| Formula | System | Theory | Result |
|---|---|---|---|
| the gas-phase protolysis GeCl2(NH2)2 + NH3 → GeCl(NH2)3 + HCl | - | ωB97X-D3(BJ) | Ge–Cl interatomic distance for the bond that reacts in the first reactant 2.14 angstrom; Mayer bond order of the first reactant's reacting germanium–chlorine bond 1.05; q_Hirshfeld(Ge) in the first reactant 0.49 e; length of the reacting H–N bond in the second reactant 1.01 angstrom; Mayer bond order of the reacting H-N bond in the second reactant 1.00 |
| homogeneous gas reaction in which GeH3Cl and SiH4 swap ligands to yield GeH4 and SiH3Cl | - | ωB97X-D3(BJ) | Ge–Cl interatomic distance for the bond that reacts in the first reactant 2.15 angstrom; Mayer bond order of the first reactant's reacting germanium–chlorine bond 1.01; q_Hirshfeld(Ge) in the first reactant 0.33 e; length of the reacting Si–H bond in the second reactant 1.48 angstrom; Mayer bond order of the reacting Si-H bond in the second reactant 0.96; Hirshfeld charge of the silicon atom in the second reactant 0.29 e |
| gas-phase TS for protolytic formation of GeCl3SCH3 from GeCl4 and CH3SH with release of HCl | along the singlet reaction coordinate | ωB97X-D3(BJ) | Ge-Cl distance (breaking bond) 2.62 angstrom; order of the breaking germanium-chlorine bond from Mayer analysis 0.50; H-S distance (breaking bond) 1.49 angstrom; order of the breaking hydrogen-sulfur bond from Mayer analysis 0.63; r(Ge–S) for the bond being formed 2.30 angstrom; Ge–S Mayer bond order (forming bond) 0.79 |